At the PBE+D3(BJ) level, a two-dimensional crystal of hafnium ditelluride [No. 164] (1 ML) shows an energy of formation of -0.68 eV per atom.

According to PET-OMat-S+D3(BJ) (machine-learned potential), Cd3ZnSeS3 [No. 25] has an energy of formation of -0.68 eV per atom.

At the DFT (LDA) level, a two-dimensional crystal of MgSn3O4 [No. 107] (1 ML) (remark: doubtful: it includes the strain energy of another functional's geometry) shows an energy of formation of -1.75 eV per atom.

According to MACE-MPA-0 (machine-learned potential), Na3Li3Sb2 [P3m1] has an energy of formation of -0.47 eV per atom.

At the revTPSS level, a two-dimensional crystal of Sn2GeSe6 [No. 12] (1 ML) (remark: doubtful: it includes the strain energy of another functional's geometry) shows an energy of formation of -0.34 eV per atom.

At the RPBE level, Ta2NbGe6 [C222] (remark: doubtful: it includes the strain energy of another functional's geometry) shows an energy of formation of -0.20 eV per atom.

At the PET-OMat-S (machine-learned potential) level, Co2Ni3Si10 [No. 71] shows an energy of formation of -0.42 eV per atom.

According to r²SCAN+D3(BJ), ordered In0.5Ga0.5P [No. 156] has an energy of formation of -0.39 eV per atom.

According to PET-OMAD-S (machine-learned potential), Cs4SnGeCl12 [No. 166] has an energy of formation of -1.54 eV per atom.

According to DFT-PBE, B3Al2As5 [No. 5] has an energy of formation of -0.06 eV per atom.

At the MACE-MPA-0 (machine-learned potential) level, ZrSnS2Se2 [Pm] (remark: doubtful: it includes the strain energy of another functional's geometry) shows an energy of formation of -0.84 eV per atom.

According to DFT-PBE, Cs5KZnSe4 [Cc] has an energy of formation of -1.05 eV per atom.

At the revPBE level, Rh2O3 [R-3c] (remark: doubtful: it includes the strain energy of another functional's geometry) shows an energy of formation of -0.45 eV per atom. In experiments on Rh2O3 (phase not stated), the formation enthalpy is -383 kJ/mol (298 K).

At the DFT-PBEsol level, cerussite (lead carbonate) (remark: doubtful: it includes the strain energy of another functional's geometry) shows an energy of formation of -1.45 eV per atom. Experiment gives it a formation enthalpy of -699.2 kJ/mol (cerussite, 298.15 K).

At the DFT-PBE level, H4MnO2Br2 [No. 12] shows an energy of formation of -0.97 eV per atom.

According to DFT-r2SCAN, nisbite (nickel diantimonide) has an energy of formation of -0.19 eV per atom. In experiments on it, the formation enthalpy is -74.1 kJ/mol, or -0.256 eV/atom (ε).